Computed values

Crystal  Space group  System  Functional  Result
V3Co  Pm-3n  Ge substituting for V, 1 in 24  r²SCAN  lattice parameter a 4.617 Å; mean distance between the dopant and its 14 nearest neighbours 2.694 Å; ΔV_atom/V_atom 0.087 %
dipotassium hexaiodoplatinate (K2PtI6)  P4/mnc  Te dopant on an I site (Te_I) (5-fold site), 1 in 24  GGA-PBEsol  lattice parameter a 7.408 Å; unit-cell parameter c 11.78 Å; ΔV_atom/V_atom -0.019 %
MoCS  Cmc21  P substituting for S, 1 in 12  GGA-PBEsol  lattice parameter a 3.016 Å; b lattice parameter 10.10 Å; unit-cell parameter c 4.538 Å; average nearest-neighbor distance at the doped site 1.740 Å; ΔV_atom/V_atom -0.013 %
Mg2ScY3  -  thin (101)-oriented layer, about 14 Å thick ({301} on the underlying tetragonal axes)  GGA-PBEsol  lattice parameter a 3.627 Å; b lattice parameter 12.80 Å; average nearest-neighbor distance 3.233 Å; height difference Δz between the highest and lowest atoms 12.35 Å
AuNiTe4  P2/m  As dopant on an Au site (As_Au), 1 in 4  r²SCAN  lattice parameter a 5.284 Å; b lattice parameter 3.988 Å; unit-cell parameter c 7.203 Å; mean distance between the dopant and its 6 nearest neighbours 2.874 Å; ΔV_atom/V_atom -3.307 %
zinc-blende aluminum monophosphide  -  Te dopant on an Al site (Te_Al), 12.5% Te  r²SCAN  lattice parameter a 5.561 Å; mean distance between the dopant and its 4 nearest neighbours 2.666 Å; ΔV_atom/V_atom 4.546 %
PbSe2Sn  C2/m  -  GGA-PBEsol  lattice parameter a 7.375 Å; b lattice parameter 4.260 Å; unit-cell parameter c 20.85 Å; density ρ 7.361 g/cc; average nearest-neighbor distance 3.000 Å; average bond length from Se to its 6 closest atoms 3.011 Å
thortveitite-type indium digermanate  -  Rh dopant on a Ge site (Rh_Ge), 1 in 8  r²SCAN  lattice parameter a 6.602 Å; b lattice parameter 8.859 Å; unit-cell parameter c 5.003 Å; ΔV_atom/V_atom 0.604 %
Ba3LiO9Ta2  P-3m1  -  r²SCAN  lattice parameter a 5.806 Å; unit-cell parameter c 7.199 Å
EuSb2Zn2  P-3m1  In dopant on a Zn site (In_Zn), under -2% of biaxial strain in the (0001) plane (on the ordered crystal's own axes), 1 in 12  GGA-PBEsol  lattice parameter a 4.388 Å; unit-cell parameter c 7.438 Å; mean distance between the dopant and its 4 nearest neighbours 2.820 Å; ΔV_atom/V_atom 0.608 %
manganese monoselenide (MnSe)  Pmm2  Ag dopant on a Mn site (Ag_Mn) (7-fold site), 1 in 12  r²SCAN  lattice parameter a 3.759 Å; b lattice parameter 11.63 Å; unit-cell parameter c 6.488 Å; mean distance between the dopant and its 7 nearest neighbours 2.874 Å; ΔV_atom/V_atom -0.675 %
Cu7Al3  C2/m  -  GGA-PBEsol  lattice parameter a 13.22 Å; b lattice parameter 3.722 Å; unit-cell parameter c 5.117 Å; density ρ 7.181 g/cc; average nearest-neighbor distance 2.529 Å; β (conventional cell) 105.0 deg
CuGeSc  P-62m  In dopant on a Ge site (In_Ge) (next to 6 Cu and 3 Sc), 11.1% In  r²SCAN  lattice parameter a 6.522 Å; unit-cell parameter c 4.002 Å; mean distance between the dopant and its 9 nearest neighbours 2.712 Å; ΔV_atom/V_atom 1.754 %
Ge6Mn6Sc  P6/mmm  Si dopant on a Ge site (Si_Ge) (site 3 of 3), 1 in 18  r²SCAN  lattice parameter a 5.096 Å; unit-cell parameter c 8.115 Å; mean distance between the dopant and its 8 nearest neighbours 2.630 Å; ΔV_atom/V_atom -0.402 %
In5GaAsSb5  P3m1  -  r²SCAN  lattice parameter a 4.524 Å; unit-cell parameter c 22.39 Å
Pd9ZnZr2  P4/mmm  -  GGA-PBEsol  lattice parameter a 3.949 Å; unit-cell parameter c 11.70 Å
ordered Cd0.5Zn0.5SiP2  I-4  Au dopant on a Cd site (Au_Cd), 1 in 5  r²SCAN  lattice parameter a 5.526 Å; unit-cell parameter c 10.43 Å; mean distance between the dopant and its 4 nearest neighbours 2.427 Å; ΔV_atom/V_atom -0.774 %
C3Si2W  P3m1  Sn dopant on a C site (Sn_C) (next to 1 Si and 3 W), 8.33% Sn  r²SCAN  lattice parameter a 3.114 Å; unit-cell parameter c 8.602 Å; mean distance between the dopant and its 4 nearest neighbours 2.573 Å; ΔV_atom/V_atom 7.497 %
Ag3Ca2In2  C2/m  -  r²SCAN  lattice parameter a 11.33 Å; b lattice parameter 4.510 Å; unit-cell parameter c 7.208 Å; density ρ 6.225 g/cc; average nearest-neighbor distance 2.936 Å; β (conventional cell) 113.5 deg
Hf5Pt3  I4/mcm  -  r²SCAN  lattice parameter a 6.786 Å; unit-cell parameter c 13.68 Å
cinnabar mercury(II) telluride  -  As dopant on a Hg site (As_Hg), 1 in 12  r²SCAN  lattice parameter a 4.517 Å; unit-cell parameter c 10.58 Å; mean distance between the dopant and its 2 nearest neighbours 2.736 Å; ΔV_atom/V_atom -3.494 %
La2InSi2  P4/mbm  Ga substituting for Si, 1 in 12  r²SCAN  lattice parameter a 7.517 Å; unit-cell parameter c 4.518 Å; average nearest-neighbor distance at the doped site 2.482 Å; ΔV_atom/V_atom -0.039 %
A15 PdV3  -  Si dopant on a Pd site (Si_Pd), 12.5% Si  r²SCAN  lattice parameter a 4.767 Å; mean distance between the dopant and its 12 nearest neighbours 2.589 Å; ΔV_atom/V_atom -0.864 %
indium mononitride (InN)  F-43m  W dopant on an In site (W_In), 1 in 27  r²SCAN  lattice parameter a 5.009 Å; mean distance between the dopant and its 4 nearest neighbours 1.894 Å; ΔV_atom/V_atom 0.615 %